Computed values

| Crystal | Case | Theory | Remark | Lowest-formation-energy charge state with the Fermi level at the valence band edge of amorphous La2O3 [e] | Equilibrium charge state at E_F = E_C in a-La2O3 [e] |
|---|---|---|---|---|---|
| interstitial H near the a-La2O3/a-SiO2 interface | inside the amorphous La2O3 film, 2.8 Å off interface 1, +1 state bonded to 1 lanthanum and 1 oxygen, -1 state bonded to 4 lanthanum | TASK | one site in one model; shallow levels aren't counted; its depth differs with its charge | 1 | -1 |